{"compound": "OsAl3", "space_group": "P63/mmc", "method": "the RPA on formation and cohesion (on PBEsol's orbitals)", "atomisation energy per atom within the random phase approximation (RPA) [eV per atom]": 4.88, "random-phase-approximation (RPA) formation energy [eV per atom]": -0.46}
{"compound": "GaMo2O6", "space_group": "Pc", "method": "r2SCAN+U", "magnetic moment per atom [μB per atom]": 0.0}
{"compound": "cubic Laves phase GdAl2", "method": "r²SCAN", "shear modulus [GPa]": 68.5, "modulus of elasticity [GPa]": 161}
{"compound": "KTlAg2S2", "space_group": "Pm", "method": "HSE", "theoretical Eg [eV]": 1.9}
{"compound": "PtSeS", "space_group": "P212121", "method": "r2SCAN+D4", "magnetic moment per atom [μB per atom]": 0.0}
{"compound": "LiBeH3", "space_group": "C2/c", "method": "GGA-PBE", "crystal density [g cm⁻³]": 0.80, "decomposition energy ΔEd (compound minus competing phases) [meV atom⁻¹]": 17, "E_coh per atom [eV per atom]": 2.64}
{"compound": "Cr3OsB2", "space_group": "Cm", "method": "r²SCAN", "bulk modulus B [GPa]": 206}
{"compound": "GdPt2", "space_group": "Fd-3m", "method": "r²SCAN", "bulk modulus B [GPa]": 175}
{"compound": "YRu2B2C(1 1 2) surface", "space_group": "I4/mmm", "method": "r²SCAN", "surface energy γ [J/m^2]": 1.6}
{"compound": "MnNbSbO6", "space_group": "P312", "method": "r2SCAN+U", "magnetic moment per atom [μB per atom]": 0.0}
{"compound": "WMoO5Cl2", "space_group": "P-1", "method": "r2SCAN+rVV10", "shear modulus [GPa]": 25, "modulus of elasticity [GPa]": 61}
{"compound": "Cs2P4O11", "space_group": "C2", "method": "r²SCAN", "E_f [eV per atom]": -2.3}
{"compound": "Sr3BrCl2F3", "space_group": "C2/m", "method": "GGA-PBE", "magnetic moment per atom [μB per atom]": 0.0}
{"compound": "ZnFeO2", "space_group": "P-4m2", "method": "HSE", "bandgap calculated with the HSE06 hybrid functional [eV]": 0.90}
{"compound": "Pt5AlP", "space_group": "P4/mmm", "method": "r²SCAN", "shear modulus [GPa]": 81.6, "modulus of elasticity [GPa]": 220}
{"compound": "MgAs4", "space_group": "P41212", "method": "r2SCAN+rVV10", "magnetic moment per atom [μB per atom]": 0.0}
{"compound": "Zr4Fe6Ge7", "space_group": "Im-3m", "method": "GGA-PBEsol", "atomic volume [Å^3/atom]": 15}
{"compound": "MgIr2Pt2Zn3", "space_group": "P4/mmm", "method": "r²SCAN", "E_f [eV per atom]": -0.5}
{"compound": "Lu2ReOs3", "space_group": "P63/mmc", "system": "no spin", "method": "r²SCAN", "crystal density [g cm⁻³]": 17.57, "E_coh per atom [eV per atom]": 7.16, "D(EF) [per eV per atom]": 0.95}
{"compound": "AcCuSn", "space_group": "P42mc", "method": "r²SCAN", "E_f [eV per atom]": -0.6}
{"compound": "MgCdFeO4", "space_group": "C2/c", "method": "r2SCAN+U", "highest magnetic moment on any atom [Bohr magnetons]": 3.32, "Js [T]": 0.00, "lowest energy among non-FM spin configurations, referenced to FM [meV per magnetic atom]": -31}
{"compound": "NaGaSiS4", "space_group": "I222", "method": "HSEsol", "theoretical Eg [eV]": 3.8}
{"compound": "CsYbBr3", "space_group": "Pnma", "method": "HSE", "theoretical Eg [eV]": 3.1}
{"compound": "Pt4Se3Br2", "space_group": "C2/c", "method": "r2SCAN+rVV10", "crystal density [g cm⁻³]": 9.47, "decomposition energy ΔEd (compound minus competing phases) [meV atom⁻¹]": 48, "E_coh per atom [eV per atom]": 4.26}
{"compound": "La2MgMnO6", "space_group": "P21/c", "system": "double counting: following, kelvin: 1200", "method": "PBEsol+DMFT at 1200 K, paramagnetic", "DMFT spectral gap in the paramagnetic state [eV]": 3.0, "largest screened local moment along one axis from paramagnetic DMFT [Bohr magnetons]": 2.9, "max. local √⟨m_z²⟩ (DMFT) [Bohr magnetons]": 3.14}
{"compound": "Rb2PtTe2", "space_group": "Immm", "method": "HSEsol", "theoretical Eg [eV]": 1.7}
{"compound": "LiNiVF7", "space_group": "P-1", "method": "r2SCAN+U", "highest magnetic moment on any atom [Bohr magnetons]": 1.73, "Js [T]": 0.00, "lowest energy among non-FM spin configurations, referenced to FM [meV per magnetic atom]": -7}
{"compound": "EuMg(SO4)2", "space_group": "P-3", "method": "r²SCAN", "remark": "the magnetic order is undecided", "magnetic moment per atom [μB per atom]": 0.6}
{"compound": "Ba2Co2O5", "space_group": "C2/c", "system": "transition: Néel", "method": "r2SCAN linear response, mean field", "T_N^MFA (linear response) [K]": 1027}
{"compound": "BiCl3 (bismuth chloride)", "space_group": "Cmcm", "method": "HSE", "theoretical Eg [eV]": 3.8}
{"compound": "brownmillerite Ca2Cr2O5", "method": "r²SCAN", "highest magnetic moment on any atom [Bohr magnetons]": 2.30, "Js [T]": 0.00, "lowest energy among non-FM spin configurations, referenced to FM [meV per magnetic atom]": -50}
{"compound": "Na2HfF6 (sodium hexafluorohafnate)", "space_group": "P-62m", "method": "r²SCAN", "magnetic moment per atom [μB per atom]": 0.0}